* (20-1) monoclinic MnC2O4·2H2O surface, outermost layer MnC2O4, subsurface 2 H and, on the other side, outermost layer 2 H, subsurface O: r2SCAN+U+rVV10 mean specific surface energy 0.35 J m-2, mean tensile surface stress τ (in-plane average) 0.6 N/m
* (101) Ca2MnO4 surface [I4/mmm], outermost layer MnO, subsurface O and, on the other side, outermost layer O, subsurface Ca: r2SCAN+U mean specific surface energy 1.55 J m-2, energy of occupied surface states above the valence band maximum 0.16 eV, empty surface state depth below EC 0.30 eV, mean tensile surface stress τ (in-plane average) 0.6 N/m
* ThAu2In [Fm-3m], (100) surface, ending in ThIn over 2 Au and, on the other side, ending in 2 Au over ThIn: r2SCAN mean specific surface energy 1.23 J m-2, mean tensile surface stress τ (in-plane average) 1.0 N/m
* Au2Ga2Sn [P63/mmc], (10-11) surface, ending in GaSn over Au and, on the other side, ending in Au over Ga: r2SCAN mean specific surface energy 0.78 J m-2, mean tensile surface stress τ (in-plane average) 0.2 N/m
* Hg2Ge2As3P [C2], (001) surface, ending in Hg over As and, on the other side, ending in As over Hg: r2SCAN+rVV10 mean specific surface energy 0.69 J m-2, mean tensile surface stress τ (in-plane average) 1.5 N/m
* (20-1) YMn8Fe4 surface [Cm], outermost layer YFe2, subsurface 2 Mn, Mn and Mn and, on the other side, outermost layer 2 Mn, subsurface Mn: r2SCAN mean specific surface energy 1.81 J m-2, mean tensile surface stress τ (in-plane average) 1.0 N/m
* Cu2BeSnSe4 [I-4], (103) surface, ending in half a plane of Sn over Se: r2SCAN mean specific surface energy 0.54 J m-2, mean tensile surface stress τ (in-plane average) 0.8 N/m
* (10-11) Sr7CaPt2O12 surface [R32], outermost layer O, subsurface 2 Sr and, on the other side, outermost layer Sr, subsurface O: r2SCAN mean specific surface energy 1.23 J m-2, energy of occupied surface states above the valence band maximum 0.33 eV, empty surface state depth below EC 1.44 eV, mean tensile surface stress τ (in-plane average) 0.7 N/m
* (010) Y3ZrN4 surface [Cmmm], outermost layer YZrN2, subsurface N and, on the other side, outermost layer N, subsurface 2 Y: r2SCAN mean specific surface energy 1.25 J m-2, mean tensile surface stress τ (in-plane average) 2.5 N/m
* η-TiNi3 [P63/mmc], (10-11) surface, ending in TiNi over TiNi3 and, on the other side, ending in 2 Ni over TiNi3: r2SCAN mean specific surface energy 2.68 J m-2, mean tensile surface stress τ (in-plane average) 2.5 N/m
* FeCoAl2 [I4/mmm], (001) surface, ending in 2 Al over FeCo and, on the other side, ending in FeCo over 2 Al: r2SCAN mean specific surface energy 2.57 J m-2, mean tensile surface stress τ (in-plane average) 0.3 N/m
* (112) Ag2CdSnSe2S2 surface [Fmm2], outermost layer Ag2CdSnSe2S2, subsurface Ag2CdSnSe2S2: r2SCAN+rVV10 mean specific surface energy 0.53 J m-2, mean tensile surface stress τ (in-plane average) 0.5 N/m
* (110) MgCd2Se2S surface [Cmc2_1], outermost layer CdSe, subsurface CdSe and, on the other side, outermost layer MgCdSeS, subsurface MgCdSeS: r2SCAN+rVV10 mean specific surface energy 0.51 J m-2, mean tensile surface stress τ (in-plane average) 0.3 N/m
* (101) Ni2MnGa surface [I4/mmm], outermost layer Mn, subsurface Ni and, on the other side, outermost layer Ni, subsurface Ga: r2SCAN mean specific surface energy 2.06 J m-2, mean tensile surface stress τ (in-plane average) 2.5 N/m
* (10-10) ZnS surface [P6_3mc], outermost layer Zn6S6, subsurface Zn7S7 and, on the other side, outermost layer Zn7S7, subsurface Zn7S7: r2SCAN mean specific surface energy 0.90 J m-2, energy of occupied surface states above the valence band maximum 2.16 eV, mean tensile surface stress τ (in-plane average) -0.2 N/m
* Ta3B2 [P4/mbm], (001) surface, ending in TaB2 over 2 Ta and, on the other side, ending in 2 Ta over TaB2: r2SCAN mean specific surface energy 3.84 J m-2, mean tensile surface stress τ (in-plane average) 5.0 N/m
* (100) Ba3Sb2O surface [Pbam], outermost layer O, subsurface Ba and, on the other side, outermost layer Ba, subsurface Sb: r2SCAN+rVV10 mean specific surface energy 0.72 J m-2, energy of occupied surface states above the valence band maximum 0.27 eV, mean tensile surface stress τ (in-plane average) 1.0 N/m
* (100) V2CrGe surface [P4_2/mmc], outermost layer Cr2Ge, subsurface V and, on the other side, outermost layer V, subsurface V2Ge: r2SCAN mean specific surface energy 2.27 J m-2, mean tensile surface stress τ (in-plane average) 1.6 N/m
* (01-12) Ba3Sc4O9 surface [R-3], outermost layer BaO, subsurface O and, on the other side, outermost layer O, subsurface Ba: r2SCAN mean specific surface energy 0.94 J m-2, mean tensile surface stress τ (in-plane average) 1.2 N/m
* (0001) BaAl2O4 surface [P6_322], outermost layer Al, subsurface 3 O and, on the other side, outermost layer BaO, subsurface Al: r2SCAN mean specific surface energy 1.25 J m-2, energy of occupied surface states above the valence band maximum 0.78 eV, empty surface state depth below EC 0.15 eV, mean tensile surface stress τ (in-plane average) 0.3 N/m
* (10-10) La5Ru19P12 surface [P-62m], outermost layer LaRu3P2, subsurface Ru and, on the other side, outermost layer Ru, subsurface P: r2SCAN mean specific surface energy 1.79 J m-2, mean tensile surface stress τ (in-plane average) 1.7 N/m
* Ca3Zn8 [Immm], (001) surface, ending in Ca over Zn and, on the other side, ending in Zn over Zn and Ca: r2SCAN mean specific surface energy 1.08 J m-2, mean tensile surface stress τ (in-plane average) 0.3 N/m
* (100) CaLaPtCu surface [Amm2], outermost layer LaCu, subsurface CaPt and, on the other side, outermost layer CaPt, subsurface LaCu: r2SCAN mean specific surface energy 0.96 J m-2, mean tensile surface stress τ (in-plane average) 1.0 N/m
* (010) CaTiO3 surface [Cmcm], outermost layer Ca2O2, subsurface O and, on the other side, outermost layer O, subsurface Ti2O2: r2SCAN mean specific surface energy 1.31 J m-2, energy of occupied surface states above the valence band maximum 1.02 eV, mean tensile surface stress τ (in-plane average) 1.6 N/m
* (101) La3Ni2P2N3 surface [I4/mmm], outermost layer Ni, subsurface P and, on the other side, outermost layer La, subsurface N and La: r2SCAN mean specific surface energy 1.49 J m-2, mean tensile surface stress τ (in-plane average) 0.7 N/m
* (110) Y5Bi4Se surface [I4/m], outermost layer Bi, subsurface Y and, on the other side, outermost layer YBi, subsurface YBi: r2SCAN+rVV10 mean specific surface energy 0.94 J m-2, mean tensile surface stress τ (in-plane average) 0.9 N/m
* Mg2B25 [P-4n2], (100) surface, ending in Mg2B over 2 B and, on the other side, ending in 2 B over 2 B and B: r2SCAN mean specific surface energy 2.70 J m-2, mean tensile surface stress τ (in-plane average) 1.1 N/m
* (101) NiPt3 surface [I4/mmm], outermost layer Ni, subsurface Pt and, on the other side, outermost layer Pt, subsurface Pt and Pt: r2SCAN mean specific surface energy 1.94 J m-2, mean tensile surface stress τ (in-plane average) 1.3 N/m
* (101) Mn3Co surface [I4/mmm], outermost layer Mn, subsurface Mn, Mn and Co and, on the other side, outermost layer Mn, subsurface Mn and Co: r2SCAN mean specific surface energy 2.20 J m-2, mean tensile surface stress τ (in-plane average) 1.7 N/m
* (001) Pt2CuAl surface [P4/mmm], outermost layer CuAl, subsurface 2 Pt and, on the other side, outermost layer 2 Pt, subsurface CuAl: r2SCAN mean specific surface energy 2.25 J m-2, mean tensile surface stress τ (in-plane average) 1.9 N/m
* (001) SrRh2As2 surface [I4/mmm], outermost layer Sr, subsurface As and, on the other side, outermost layer As, subsurface 2 Rh: r2SCAN mean specific surface energy 0.71 J m-2, mean tensile surface stress τ (in-plane average) 0.8 N/m
* MgS [F-43m], (210) surface, ending in half a plane of S over Mg: r2SCAN mean specific surface energy 0.91 J m-2, energy of occupied surface states above the valence band maximum 0.76 eV, empty surface state depth below EC 0.21 eV, mean tensile surface stress τ (in-plane average) 0.6 N/m